Computed values

We ran HISS on Sn on Y's site in cubic Y2O3 in Ia-3 (on the Y site with 6 O neighbours at a mean 2.28 Å, net spin 0 μB at charge +1 and 1 μB at charge 0) (remark: one charge is never the lowest (negative U); the host also self-traps holes; such barriers missed their lab check, and real ones can be far lower) and found that its classical barrier for hole capture at charge state 0 (configuration-coordinate diagram) is 2.00 eV. When Li substituting for Si in ZrSi₂ (zirconium silicide) in Cmcm (lowest-energy inequivalent site) is calculated with DFT (r2SCAN), the q_Bader(Li) is 0.82 e, the local magnetic moment on Li is 0 Bohr magnetons, the trace of the relaxation volume tensor is 0.0 Å3, the minimum Li-Si distance is 2.52 Å and the minimum Li-Zr distance is 2.72 Å. We ran hybrid DFT (HSE06) on Re substituting for Si in zinc-blende Si₀.₅Ge₀.₅ (ordered alloy, lowest-energy configuration for each charge state) (remark: not checked against measurements) and found that its shift of the defect formation energy on -1.5% hydrostatic volume change, q = +1, Fermi level pinned at the valence band maximum is 39 meV, its shift of the defect formation energy on +1.5% hydrostatic volume change, q = +1, Fermi level pinned at the valence band maximum is -37 meV, its formation energy shift for q = +1 at E_F = E_V under -2% in-plane biaxial strain on (001), energetically preferred orientation is 145 meV, its formation energy shift for q = +1 at E_F = E_V under +2% in-plane biaxial strain on (001), energetically preferred orientation is 93 meV, its formation enthalpy change of the defect in charge state +1 with uniaxial loading along [110] to -1% strain, preferred orientation, Fermi energy at the valence-band edge is 84 meV and its formation enthalpy change of the defect in charge state +1 with uniaxial loading along [110] to +1% strain, preferred orientation, Fermi energy at the valence-band edge is 23 meV. We ran r2SCAN on HSE06 geometries on the La–Cl complex (La_Zr–Cl_O) in monoclinic ZrO₂ in P2₁/c (charge -1, spin 1/2, on the O site with 3 Zr at a mean 2.09 Å, about C1 symmetry, nucleus: Zr with 6 O at 2.05 to 2.30 Å and 1 Cl at 2.49 Å, with the most spin) (remark: not checked against measurements; the sign means little, as η is near 1) and found that its C_Q(⁹¹Zr) is 37.7 MHz. We ran hybrid DFT (HSE06) on the vacancy–B complex (V_Si–B_Si) in 4H-SiC (most stable configuration of each charge state) (remark: the spin is unsure; the pair may not be bound; not checked against measurements) and found that its lowest of the three principal elastic dipole components, charge -2, Fermi level pinned to the VBM (positive = lattice dilation) is -9.8 eV, its intermediate principal double-force moment of the defect (elastic dipole, positive = expansive), charge -2, Fermi level at the top of the valence band is -4.7 eV and its highest principal component of the elastic dipole tensor, P_max (charge state -2, Fermi level at the valence band maximum, positive for expansion of the host) is -0.7 eV. When the C–C complex (Cᵢ–Cᵢ) in C in Fd-3m (charge -1, C1 symmetry, atom: the defect's C with the longer distance to its nearest C, with 3 C as neighbours) is calculated with DFT (r2SCAN), the largest principal self-force constant with all other atoms frozen is 90.4 eV/Å², the on-site force constant along the intermediate principal axis (all other atoms fixed) is 62.5 eV/Å² and the smallest eigenvalue of the on-site force-constant matrix with all other atoms held fixed is 20.4 eV/Å². When the vacancy–As complex (V_N–As_N) in wurtzite GaN (total magnetic moment 1 μB for q = +2 and 0 μB for q = +1) is calculated with r2SCAN + one-dimensional multiphonon theory with HSE06 coupling (remark: one charge is never the lowest (negative U); one charge would lose its carrier to a band; such values missed their lab check badly, and real capture can be far faster), the direct non-radiative multiphonon capture cross-section for holes at 300 K, defect initially in charge state +1 is 4.1e-20 cm². When the gas-phase reaction TiCpCl3 → TiCl3 + Cp is calculated with PBE0-D3(BJ) (remark: not checked against measurements), the entropy change of the reaction at 298 K and 1 bar is 197 J/(mol K). We ran r2SCAN molecular dynamics on the recoil ejection of SiHCl2 from the surface of (110)-oriented Si slab with one Si-H bond per top atom, to which 2.4 HCl per nm² is then added (kick along the outward normal to the group SiHCl2 as a whole, which has 1 Si-Si bond to the surface and whose Si lies 1.19 Å below the highest atom, 1.25 nm² cell at 0 K, one trajectory after a recoil of 6.352 eV, the departing fragment being the kicked atoms with any ligands that hung on them, less any that have broken away) and found that its force pulling the departing fragment back at t = 16.19 fs is 2.03 eV/Å, its force pulling the departing fragment back at t = 31.59 fs is 2.15 eV/Å, its force pulling the departing fragment back at t = 49.19 fs is 2.03 eV/Å, its force pulling the departing fragment back at t = 68.99 fs is 1.24 eV/Å, its force pulling the departing fragment back at t = 93.19 fs is 0.49 eV/Å and its force pulling the departing fragment back at t = 117.39 fs is 1.30 eV/Å. When an ordered monolayer of the phosphonic acid C8H19O3P (R-PO(OH)2 → RPO3H* + H*, R = octyl, H* on a surface anion) on adsorbate-free rutile-type GeO₂(110) (areal density 3.74 nm⁻², 2-molecule supercell) is calculated with r2SCAN+rVV10 on rev-vdW-DF2 geometries (remark: this kind of calculation missed its lab check; sensitive to the slab's thickness; such changes were mostly too negative; a proton has passed between the heads, so the equation gives their average form), the ΔΦ (vacuum level shift, no band bending) is -2.38 eV. When a Ga atom (bonded to 4 O; 3.41 Å from the defect) at interstitial H (charge -1; as H on metal; nearest metals Ga at 1.5 Å, Ga at 3.3 Å, Zn at 3.3 Å, Ga at 3.3 Å and Ga at 3.4 Å) in Ga-Zn-O in the amorphous phase (Ga:Zn at. ratio 2:1) is calculated with HSE06 on r2SCAN geometries (remark: such values missed their lab check; a learned potential made the glass; usually not the lowest form at this charge; includes a lasting rearrangement of the glass; the sign means little, as η is near 1), the ⁷¹Ga QCC (C_Q) is -22.1 MHz. When an S atom (bonded to 2 O, and to O of the surface) of intact adsorbed SO2 on a-HfO₂ functionalized with OH at 6.7 groups/nm² (adsorbed at a surface density of 0.84 × 10¹⁴ per cm²) is calculated with PBEsol ΔSCF on r2SCAN+rVV10 geometries (remark: its lab check passed, but had no case like this; one small patch, and a learned potential made the glass), the S 2p3/2 BE (vs. E_vac of the adsorbate-free surface, one-point calibration to experiment) is 170.96 eV. We ran ωB97M-V/SMD//B3LYP-D4 on the aqueous cleavage of the Si-O bond of Si(OSi(OH)3)(OH)2-OSi(OH)3 (a cluster model of SiO2) by water (helped by H3PO4) (plus 3 explicit H2O, etchant conc. 1 M, proceeding associatively) (remark: this method missed its lab check; in ωB97M-V/SMD it lies below a neighboring minimum, so is no barrier from that side) and found that its Gibbs free energy of the first transition state (Si-O bond formation) relative to the separated reactants at 25 °C is 52.5 kJ mol⁻¹. When the etch step *RuF2 + *F → RuF3(g) (the Ru is an adatom, and takes F from the terrace) on RuAl(110) with 1.0 F per nm² on its terrace (1.00 nm² cell) is calculated with RPBE//r2SCAN+rVV10 (remark: not checked against measurements; a higher saddle may lie on the way; its electronic state is in doubt; r2SCAN+rVV10's magnetism here may be an artefact), the activation energy E_a is 0.86 eV and the activation energy of the reverse reaction, measured from the adsorbed products is 0.08 eV. When the Hf–Al complex (Hf_In–Al_In) in bixbyite In₂O₃ in Ia-3 (charge +1, on the In site with 6 O at 2.18 Å and the In site with 6 O at 2.13 to 2.23 Å, atom: Al with 6 O at 1.97 to 2.05 Å, part of the defect) is calculated with DFT (r2SCAN), the net Bader charge on Al in the ground state is 2.52 e. When polar orthorhombic ZrO₂ (space group Pca2_1) with 6.25% of the cations replaced by Y and 6.25% by V (no applied stress, one SQS realization with cell contents Zr₂₈Y₂V₂O₆₄) is calculated with hybrid DFT (HSE06) (remark: not checked against measurements; the polar phase is strongly distorted; uncertain, as one strain is very soft), the polycrystalline bulk modulus in the Hill approximation is 174 GPa and the modulus of rigidity (Hill average) is 60 GPa.